First-principles data

We ran DFT-HSE06 on a ruthenium dopant on an yttrium site in Y2C3N6 (C2/m) (1 in 6) and found that its calculated widest DOS gap near the Fermi level E_F is 1.827 eV, its calculated highest occupied to lowest unoccupied eigenvalue gap is 1.827 eV, its net magnetic moment of the simulation cell (spin only) is 1 μ_B and its largest atomic spin magnetic moment is 0.848 μ_B.